Computed values

- AlGa3Se8Zn2 [No. 166]: GGA-PBEsol Voigt–Reuss–Hill shear modulus 29.51 GPa, Young's modulus E in the Hill approximation 77.80 GPa, energy relative to the composition-weighted average of ZnGa2Se4 and ZnAl2Se4 in their Fd-3m forms 0.632 meV per atom, Poisson's ratio (Hill) 0.318, aggregate compressional wave velocity VP 4.478 km/s, aggregate shear-wave velocity VS 2.312 km/s
- Sc3Se2 [No. 62], W dopant on a Sc site (W_Sc) (site 2 of 3), 1 in 24: MS-PBEl near-Fermi-level density of states (DOS, window half-width ≈ 0.4 eV) 0.570 states/eV per atom